Simulation summary

compound  space group  system  method  remark  result
wurtzite AlN  P63mc  nearest-neighbor O_N–Zn_Al pair, most stable geometry for each charge state  HSE06  not checked against measurements  ε(+1/0) − E_VBM at ΔV/V = -1.5% (hydrostatic) 0.215 eV; ε(+1/0) − E_VBM at ΔV/V = +1.5% (hydrostatic) 0.219 eV; Fermi level above EV at which the stable charge state changes between +1 and 0, with -2% biaxial strain in the (001) plane 0.260 eV; Fermi level above EV at which the stable charge state changes between +1 and 0, with +2% biaxial strain in the (001) plane 0.148 eV; ε(+1/0) − E_VBM for the lowest-energy orientation under [100] uniaxial stress at -1% strain 0.226 eV; ε(+1/0) − E_VBM for the lowest-energy orientation under [100] uniaxial stress at +1% strain 0.203 eV
4H-CSi  -  Be_C, most stable geometry for each charge state  HSE06  the same atoms are lower as another defect; the spin is unsure; not checked against measurements  ε(0/-1) − E_VBM at ΔV/V = -1.5% (hydrostatic) 1.741 eV; ε(0/-1) − E_VBM at ΔV/V = +1.5% (hydrostatic) 1.715 eV; Fermi level above EV at which the stable charge state changes between 0 and -1, with -2% biaxial strain in the (001) plane 1.777 eV; ε(0/-1) − E_VBM for the lowest-energy orientation under [100] uniaxial stress at -1% strain 1.620 eV; ε(0/-1) − E_VBM for the lowest-energy orientation under [100] uniaxial stress at +1% strain 1.619 eV